When the gas-phase dissociative ionization e⁻ + GaBr3(py) → GaBr3 + pyridine⁺ + 2 e⁻ (py: pyridine) is calculated with ωB97M-V//ωB97X-D3(BJ) (remark: not checked against measurements), the thermochemical threshold at 0 K is 10.52 eV.

We ran r2SCAN meta-GGA on a vacancy of Al in alpha-Al2O3 [R-3c] (in its lowest form at each charge) (remark: not checked against measurements) and found that its minimum principal component of the elastic dipole tensor, charge state -3, Fermi level at the valence band maximum (positive for expansion) is -1.8 eV, its intermediate principal double-force moment of the defect (elastic dipole, positive = expansive), charge -3, Fermi level at the top of the valence band is 16.3 eV and its P1 in the -3 charge state for EF = Ev (elastic dipole principal values ordered P1 ≥ P2 ≥ P3, positive for dilatation of the crystal) is 16.3 eV.